First-principles data

We ran DFT (r2SCAN) on Sc6IrCo5 (Cmmm) (remark: doubtful) and found that its formation energy is -0.47 eV/atom.